Calculated properties

Q: What does transition-state theory on optB88-vdW//r2SCAN+rVV10 give for bis(diethylamino)silane adsorbed on methylated amorphous SiO2 with 2.8 × 10¹⁴ Si-CH3/cm² and 1.4 × 10¹⁴ OH/cm² (SiOCH model) (1.45 nm² cell, gas at 10 Pa) (remark: not checked against measurements; one patch of a glass that a learned potential made; the slab may have a lower form)?
A: The log10 of the equilibrium fractional coverage by the intact molecule, ignoring reactions (250 °C) is -3.8.